DFT results

* α-cristobalite SiO₂(101) surface with 4.9 single silanol groups per nm², gain peak (mostly the O-H stretch of OH bonded to Si) in the infrared difference spectrum (after less before, reacting groups only, field normal to the surface, 20 cm-1 line width) of the step Ru(chd)(CO)3 → Ru(chd)(CO)2* + CO (chd = 1,3-cyclohexadiene), cell area 1.6 nm²: r2SCAN+rVV10 (remark: such values missed their lab check in r2SCAN+rVV10; the product may have lower forms) harmonic wavenumber 3816 cm-1